First-principles data

Formula, Symmetry, System, Method, Remark, Work function Φ [eV]
NaCd4As3 (sodium cadmium arsenide), "R-3m, no. 166", "(11-20) surface plane, thickness t = 6.7 Å", LDA, -, 4.71
CmAs, -, "thin film exposing the (001) face, t ≈ 12 Å, Er replacing the outermost Cm atoms", HSE, -, 3.98
Pd-Au-Al compound PdAuAl4, -, "thin film exposing the (101) face, parent-cubic {111} orientation, with a thickness of about 14 Å", HSE, -, 4.36
BaPt2As (barium platinum arsenide), "I-42d, no. 122", "(1 1 0) surface plane, thickness t = 5.5 Å", r²SCAN, -, 3.86
Mg-Sc-Ag compound Mg2Sc2Ag3, "R-3m, no. 166", "(10-11) surface plane, thickness t = 8.1 Å", rev-vdW-DF2, -, 3.74
TaSe2 (tantalum selenide), -, "neutral tantalum-on-selenium antisite defect in a sheet, supercell size: 36 atoms", r²SCAN, doubtful, 5.48
Ta3Mo4Cr, P4/mmm, "(110) surface, 6.7 Å film", HSE, -, 4.74
Nb2VMo, Fm-3m, "(110) surface, 8.9 Å film", GAM, -, 4.35
Ti3V2N4 (titanium vanadium nitride), "C2/m, no. 12", "(0 0 1) surface plane, thickness t = 6.2 Å", LDA, -, 4.01
In5PAs4(1 1 0), "I4/mmm, no. 139", thickness t = 11.2 Å, r²SCAN, -, 4.73
ScCoC2, -, "(100) film, about 12 Å thick, with Ir for the outermost Co", HISS, -, 4.25
Fe-Co-Ga compound FeCoGa, "I4mm, no. 107", "(1 0 0) surface plane, thickness t = 7.1 Å", GGA-PBEsol, -, 4.28